compound & space group & case & method & remark & result \\
\hline
W3MoS4Te4 & Pm & Br substituting for S (site 2 of 4), 1 in 8 & DFT (LDA) & doubtful: it includes the strain energy of another functional's geometry & substitution energy 0.74 eV \\
WGeSi (010) & Cmcm & slab thickness = 16.1 Å & DFT (PBE) & - & work function 4.31 eV \\